Calculated properties

Task: estimate the r²SCAN + a Boltzmann size-effect model result for TiB (space group Pnma, #62) ((110) single crystal, in-plane transport perpendicular to [001], fully diffuse surface scattering (p = 0)) (remark: not checked against measurements; its bulk resistivity comes from a calculation that missed its lab check).
Answer: thin-film resistivity at 295 K and 5 nm thickness 41.8 uOhm cm, thin-film resistivity at 295 K and 10 nm thickness 32.1 uOhm cm and thin-film resistivity at 295 K and 20 nm thickness 27.0 uOhm cm

Q: What does HSE06 on r²SCAN+rVV10 geometries give for HfO₂ with the tetragonal P42/nmc structure (+3% biaxial strain relative to the polar phase's (011) plane, lowest-energy orientation for this phase) (remark: not checked against measurements; the tetragonal cell is distorted, and is tetragonal only on average)?
A: The HOMO offset relative to the polar Pca2_1 film, with levels aligned at the anions is 0.01 eV and the conduction-band offset relative to the polar Pca21 film (anion-aligned) is -0.31 eV.

Q: What does rev-vdW-DF2 give for the reaction Ti(CH3CH(CH2)CH3)F3* → Ti(CH3C(CH2)CH3)F3* + H* on Al-terminated γ-TiAl(110) (remark: this method puts whole depositions too far uphill)?
A: The reaction energy with each species adsorbed separately is 0.18 eV.

Q: What does PBE0-D3(BJ)//ωB97X-D3(BJ) give for the gas-phase dissociation TiF4(py) → TiF3(py) + F (py: pyridine) (remark: not checked against measurements)?
A: The bond dissociation energy D_0 is 5.19 eV.

Task: estimate the rev-vdW-DF2 result for HCN(ads) → CH(ads) + N(ads) on TiSi(210) (Si termination, b < c < a setting) (remark: not checked against measurements).
Answer: reaction energy with each species adsorbed separately -0.57 eV

Task: estimate the PBEsol on rescaled r²SCAN geometries result for B trapped at a vacancy of Ta in TaN (space group P-6m2) (B next to 2 N) (remark: not checked against measurements).
Answer: binding energy E_b between the vacancy and the B interstitial (zero-point vibrations omitted, positive if binding is favourable) 3.72 eV and trapping energy of interstitial boron at the vacancy (positive if trapping is favourable, including r2SCAN zero-point energy) 3.72 eV

Q: What does RPBE//r²SCAN+rVV10 give for the reaction SiH(NMe2)3 → SiH(NMe2)2* + NMe2* (SiH(NMe2)3 = tris(dimethylamino)silane) on bare Cu(111) (0.88 nm² cell) (remark: not checked against measurements)?
A: The reaction energy before product desorption, relative to the separated reactants is 1.88 eV.

Q: What does r²SCAN + SOC + Boltzmann transport with a constant mean free path give for La2Ni2I (space group P-6m2) (r2SCAN structure) (remark: the same calculation in r2SCAN missed its lab check; without dispersion, so weakly bound layers or chains may lie too far apart; the mean Hall coefficient's sign depends on the scattering that is assumed; so anisotropic that a polycrystal's value can lie far from the mean)?
A: The ordinary R_H (B ∥ a, B → 0, 295 K) is -4.01 ×10⁻¹⁰ m³/C, the ordinary weak-field Hall coefficient at 295 K with the field along the c axis (negative for electron-like carriers) is 4.68 ×10⁻¹⁰ m³/C and the orientationally averaged weak-field ordinary Hall coefficient at 295 K is -1.11 ×10⁻¹⁰ m³/C.

Q: What does r²SCAN give for an In atom (bonded to 5 O at 2.08 to 2.27 Å) in non-crystalline InGaZnO₄ (defect-free, melt-quenched sample 3) (remark: such values missed their lab check, which had only other elements; a learned potential made the glass)?
A: The ¹¹⁵In quadrupolar coupling constant C_Q is -162 MHz and the quadrupole asymmetry parameter η is 0.59.

Task: estimate the r²SCAN + SOC result for SrPt₂Cd₄ (space group P4₂/mnm, #136) (r2SCAN lattice parameters and atomic positions).
Answer: ballistic-limit conductance per cross-sectional area, current crossing the (001) plane 0.521 ×10¹⁵ S/m², ballistic-limit conductance per cross-sectional area, current crossing the (100) plane 0.388 ×10¹⁵ S/m², ballistic-limit conductance per cross-sectional area, current crossing the (110) plane 0.414 ×10¹⁵ S/m², ballistic-limit conductance per cross-sectional area, current crossing the (101) plane 0.530 ×10¹⁵ S/m² and ballistic-limit conductance per cross-sectional area, current crossing the (111) plane 0.522 ×10¹⁵ S/m²

Task: estimate the r²SCAN result for nitrogen substituting for oxygen in amorphous indium gallium zinc oxide (In:Ga:Zn = 3:1:1) (O site, d(In–O) = 2.06, 2.06, 2.17 Å in the defect-free cell) (remark: a learned potential made the glass; not checked against measurements, and a related check on crystals missed; a single hole may be bound too weakly; one site in one model).
Answer: effective correlation energy U 0.28 eV

Q: What does B2GP-PLYP-D3(BJ)//ωB97X-D3(BJ) give for the gas-phase dissociation Et2S2 → CH3CH2SS + C2H5 (parent molecule: diethyl disulfide) (remark: not checked against measurements)?
A: The bond dissociation energy D_0 is 2.37 eV.

Q: What does GGA-PBEsol give for the band of the rock of SiH2 bonded to Si (mixed with the wag of SiH2 bonded to Si; one mode per cell) at the reacting site after the step Si2H6(g) → Si2H5* + H* (at the two atoms of one dimer (bare Si and bare Ge)) on Si(001)-2×1 surface without adsorbates (computational cell 2.4 nm² in area) (remark: not checked against measurements; the product may have lower forms)?
A: The integrated IR absorption intensity per cell, polarised along the surface normal is 10 km/mol.

Task: estimate the r²SCAN + SOC result for SrSn (space group Cmcm) (r2SCAN structure, axes c < a < b).
Answer: ballistic-limit conductance per cross-sectional area, current crossing the (111) plane 0.208 ×10¹⁵ S/m²

Q: What does HSE06 on r²SCAN geometries give for an In atom (neighbours O at 2.11, 2.18, 2.18, 2.39, 2.40 and 2.44 Å; nearest metal Zn at 3.06 Å; 2.57 Å from the defect) at an O vacancy (charge +2; the missing O was bonded to 2 In, 1 Ga and 1 Zn; nearest metals Ga at 2.1 Å, Zn at 2.4 Å, In at 2.4 Å, In at 2.6 Å and Ga at 3.2 Å) in amorphous InGaZnO_x (In/Ga/Zn molar ratio 2/1/2) (remark: such values missed their lab check, which had only other elements; a learned potential made the glass)?
A: The ¹¹⁵In quadrupolar coupling constant C_Q is -286 MHz and the quadrupole asymmetry parameter η is 0.70.

Q: What does PBEsol + Boltzmann transport with a constant mean free path give for LaPtSn (space group P-62m) (r2SCAN structure) (remark: not checked against measurements)?
A: The transverse ordinary magnetoresistance Δρ/ρ_0 (three-axis mean, B × mean free path = 100 T·nm) is 1.2 %, the transverse ordinary magnetoresistance Δρ/ρ_0 (three-axis mean, B × mean free path = 1000 T·nm) is 50 %, the longitudinal orbital magnetoresistance Δρ/ρ at Bℓ = 100 T nm, averaged over three axes is 0.27 % and the longitudinal orbital magnetoresistance Δρ/ρ at Bℓ = 1000 T nm, averaged over three axes is 5.3 %.

Task: estimate the r²SCAN result for the junction of face-centered cubic rhodium (111) with RuSi(110) in the CsCl structure (lowest layer listed first, 15 and 8 surface cells matched, strain within 1.1%, close-packed rows parallel) (remark: an idealized interface).
Answer: interlayer spacing between the lower Rh and the upper RuSi 2.16 angstrom, shortest Rh-Si distance between the lower Rh and the upper RuSi 2.39 angstrom and shortest Rh-Ru distance between the lower Rh and the upper RuSi 2.64 angstrom

Task: estimate the r²SCAN result for Ag diffusion via vacancies in W₂C (space group P3̄1m, #162) (on the W sublattice, in a pair with one W vacancy) (remark: not checked against measurements; activation energies built on it missed their lab check).
Answer: energy barrier for migration parallel to [001] 3.26 eV, E_m (3D), upper bound 3.37 eV and peak energy of the highest impurity–vacancy exchange step, measured from the most strongly bound impurity–vacancy pair 2.43 eV

Q: What does optB88-vdW//rev-vdW-DF2 give for Ni(dmap)2 adsorbed on Ni(111) (dmap: 1-dimethylamino-2-propoxide) (remark: the same calculation in rev-vdW-DF2 missed its lab check)?
A: The adsorption energy (negative values indicate binding) is -2.53 eV and the formation energy with Ni(s), CH₄(g), H₂O(g), NH₃(g) and H₂(g) as reference species is 7.03 eV.

Task: estimate the r²SCAN+rVV10 result for B-doped wurtzite GaN with B on 16.7% of cation sites (ε = -2% (biaxial), (0001) film, Ga₄₀B₈N₄₈ SQS supercell, collective wurtzite-to-wurtzite inversion via the layered-hexagonal geometry).
Answer: c-axis spontaneous polarization, half the polarization change on switching 149.4 μC/cm2, mean anion displacement relative to the cations 1.284 angstrom and effective anion charge averaged over the switching path -2.90 e

Q: What does ωB97M-V//ωB97X-D3(BJ) give for the ionizing collision of an electron with a free ZrF₂(OH)₂ molecule producing ZrF(OH)₂ + F⁺ + 2e (remark: not checked against measurements)?
A: The thermochemical reaction threshold ΔE(0 K) is 24.13 eV.

Q: What does optB88-vdW give for pyridine adsorbed on bare C54-TiSi2(001) (coverage 0.64 × 10¹⁴ cm⁻², molecular state) (remark: the thin slab distorts; the surface is metastable, as it has a lower form)?
A: The shortest bond from adsorbate N to surface Ti is 2.30 angstrom.

Task: estimate the transition-state theory on rev-vdW-DF2//r²SCAN+rVV10 (no better than guessing on published processes) result for the initial uptake of HfCl4 after the inhibitor (dimethylamino)trimethylsilane (100 Pa; a layer with a one-molecule gap in each cell wherever it stays) on bare Co(0001) surface relative to amorphous SiO₂ with 4.1 OH nm⁻² (precursor supplied at 10 Pa) (remark: this method missed its lab check on sticking probabilities; first steps on ideal surfaces, not a film's selectivity; one patch of a glass that a learned potential made; the slab has a lower form; this approach missed its lab check on selectivity; uptake on Co(0001) may be too high; uptake on SiO2 may be too high).
Answer: log10(R_Co(0001)/R_SiO₂) for uptake at 150 °C 3.1 and log10(R_Co(0001)/R_SiO₂) for uptake at 250 °C 3.4

Q: What does rev-vdW-DF2 give for the surface dissociation step SiClF* + * → SiCl* + F* on Co/Si-terminated CoSi(100) (remark: this method missed its lab check)?
A: The E_a from the adsorbed reactant is 0.66 eV.

Task: estimate the r²SCAN+rVV10 result for pseudomorphic Co on TiN(111) with 1 ML O in place of the next N layer (1-ML overlayer) (remark: an idealized termination).
Answer: E_vac − E_F 4.74 eV, nearest-neighbour distance between first-layer atoms and substrate O atoms 1.95 angstrom, atoms-in-molecules (AIM) charge per atom of the first layer 0.28 e, unsigned Hirshfeld spin moment per atom in the outermost layer 2.31 μ_B and first moment of the top layer's d-projected DOS relative to E_F -1.51 eV

Task: estimate the rev-vdW-DF2 result for an ordered monolayer of the amine C8H19N (R-NH2 → RNH2*, R = octyl) on bare TiN(100) (3.74 molecules per nm², 1 per cell) (remark: this kind of calculation missed its lab check).
Answer: adlayer thickness from the outermost atom of the uncoated surface to that of the adsorbates, disregarding hydrogen 8.2 angstrom

Q: What does harmonic transition-state theory on rev-vdW-DF2 give for the reaction Rh(EtCp)(chd)* → Rh(chd)* + (EtCp)* on Rh(111) (chd: 1,3-cyclohexadiene) (remark: this method missed its lab check on barriers; the path may rise further; only an estimate, as no saddle converged)?
A: The log₁₀ of the forward rate constant k_f (s⁻¹) at 200 °C is 9.2, the log₁₀ of the forward rate constant k_f (s⁻¹) at 300 °C is 9.7, the log₁₀ of the forward rate constant k_f (s⁻¹) at 400 °C is 10.1, the common logarithm of the rate constant of the back reaction in s⁻¹ per site, at 300 °C and unit coverages is -8.3 and the log10 of the probability of reaction per surface impingement from the gas at 300 °C is 0.0.

Task: estimate the DD-r²SCAN result for Rh at an interstitial site in 4H-SiC (net spin moment: 2 μB for charge +1, 1 μB for charge 0, metastable defect configuration for charge +1) (remark: the carrier changes its orbital on the way; such barriers missed their lab check, and real ones can be far lower).
Answer: Marcus barrier for hole capture in charge state 0 0.06 eV

Task: estimate the ωB97M-V/SMD//B3LYP-D4 result for F⁻ attack on a Ga(OH)₂(H₂O)-OGa(OH)₂(H₂O) cluster representing Ga₂O₃ with Ga–O bond rupture in aqueous medium (3 extra explicit H2O, [etchant] = 1 M, incoming ligand coordinates to the metal first) (remark: this method missed its lab check; includes the metal's uptake of water; the metal may hold too few waters; forms with a further bridge, which can be much lower, were left out).
Answer: electronic energy of the pre-reaction complex with respect to the separated reactants -93.3 kJ/mol, electronic energy ΔE of the first TS (formation of the gallium-fluorine bond) with the isolated reactants as zero -69.8 kJ/mol, reaction intermediate electronic energy (bond not yet cleaved, incoming non-water group coordinated to the metal, zero at infinitely separated reactants) -108.3 kJ/mol, electronic energy of the second saddle point (Ga-O breaking) relative to the separated-reactant asymptote -86.2 kJ/mol and electronic energy change from the isolated reactants to the product complex -99.0 kJ/mol

Task: estimate the r²SCAN+rVV10 result for Al₀.₇₅Sc₀.₂₅N:As (wurtzite, 2.08% of anion sites substituted) (stress-free, Al₃₆Sc₁₂N₄₇As SQS supercell, one configuration).
Answer: mean Born effective charge of Al, ⊥ c 2.62 e, mean Born effective charge of aluminum parallel to the c axis 2.71 e, mean Born effective charge of Sc, ⊥ c 2.98 e, mean Born effective charge of scandium parallel to the c axis 3.39 e, mean Born effective charge of N, ⊥ c -2.74 e and mean Born effective charge of nitrogen parallel to the c axis -2.88 e

Task: estimate the ωB97M(2)//PBE0-D3(BJ) result for the gas-phase reaction BiH2(NiPr2) → BiH2 + NiPr2 (remark: not checked against measurements).
Answer: bond dissociation enthalpy at 298 K 162.1 kJ/mol

Q: What does r²SCAN+rVV10 give for one Mo atom on free-standing pristine monolayer 1T-TiS2 (at the transition state for passing through)?
A: The deformation energy, E_def, of the 2D sheet is 5.06 eV.